| Crystal | Space group | Case | Theory | Result |
|---|---|---|---|---|
| TcCo2Pt | Cmcm | - | DFT (PBEsol) | crystal density 13.89 g/cm³; signed distance to the hull of all other phases (positive above) 106 meV per atom; electronic DOS g(E_F) 1.18 per eV per atom |
| Ba2Y2S5 | Pbam | - | r2SCAN meta-GGA | crystal density 4.03 g/cm³; signed distance to the hull of all other phases (positive above) 65 meV per atom; energy of cohesion 5.42 eV/atom |
| monoclinic Sn2C | C2/m, no. 12 | - | r2SCAN meta-GGA | crystal density 4.89 g/cm³; signed distance to the hull of all other phases (positive above) 145 meV per atom; energy of cohesion 4.57 eV/atom; electronic DOS g(E_F) 0.40 per eV per atom |
| RhOF | Pmn21 | - | r2SCAN meta-GGA | crystal density 6.86 g/cm³; signed distance to the hull of all other phases (positive above) 14 meV per atom; energy of cohesion 4.34 eV/atom |
| CuCoAuSe3 | Pca21 | - | r2SCAN+rVV10 | crystal density 8.85 g/cm³; signed distance to the hull of all other phases (positive above) 55 meV per atom; energy of cohesion 3.71 eV/atom; electronic DOS g(E_F) 0.31 per eV per atom |
| triclinic BeSi2O5 | P-1, no. 2 | - | r2SCAN+rVV10 | crystal density 2.42 g/cm³; signed distance to the hull of all other phases (positive above) 44 meV per atom; energy of cohesion 6.48 eV/atom |
| cubic Pd3Al2S6 | Im-3m, no. 229 | - | rev-vdW-DF2 | crystal density 4.09 g/cm³; signed distance to the hull of all other phases (positive above) 104 meV per atom |
| triclinic In3MoO6 | P1, no. 1 | - | r2SCAN+U | crystal density 6.78 g/cm³; signed distance to the hull of all other phases (positive above) 101 meV per atom |
| monoclinic Cu2RuTe3 | Cm, no. 8 | - | r2SCAN+rVV10 | crystal density 8.24 g/cm³; signed distance to the hull of all other phases (positive above) 48 meV per atom; energy of cohesion 3.94 eV/atom; electronic DOS g(E_F) 0.21 per eV per atom |
| monoclinic Ba3Zn3N4 | Cm, no. 8 | non-spin-polarized | r2SCAN meta-GGA | crystal density 5.36 g/cm³; energy of cohesion 3.34 eV/atom |
| YW4B | Pmmn | - | r2SCAN meta-GGA | crystal density 14.04 g/cm³; signed distance to the hull of all other phases (positive above) 47 meV per atom; energy of cohesion 7.15 eV/atom; electronic DOS g(E_F) 0.42 per eV per atom |
| monoclinic ordered Ta0.5Nb0.5Sb | C2/m, no. 12 | - | r2SCAN+rVV10 | crystal density 9.96 g/cm³; signed distance to the hull of all other phases (positive above) 89 meV per atom; energy of cohesion 5.39 eV/atom; electronic DOS g(E_F) 0.47 per eV per atom |
| SrCaCrTiO6 | P42/n | - | r2SCAN+U | crystal density 4.79 g/cm³; signed distance to the hull of all other phases (positive above) 40 meV per atom |
| trigonal Y3Zr2N4 | P-3m1, no. 164 | - | r2SCAN+rVV10 | crystal density 6.17 g/cm³; signed distance to the hull of all other phases (positive above) 44 meV per atom; energy of cohesion 6.70 eV/atom; electronic DOS g(E_F) 0.22 per eV per atom |
| monoclinic Ag4Fe2InAlO8 | C2/m, no. 12 | - | r2SCAN meta-GGA | crystal density 6.69 g/cm³; signed distance to the hull of all other phases (positive above) 30 meV per atom; energy of cohesion 4.48 eV/atom |
| hexagonal Pt3Zn5Sn2 | P63/mmc, no. 194 | - | r2SCAN meta-GGA | crystal density 11.20 g/cm³; signed distance to the hull of all other phases (positive above) 183 meV per atom; energy of cohesion 3.39 eV/atom; electronic DOS g(E_F) 0.29 per eV per atom |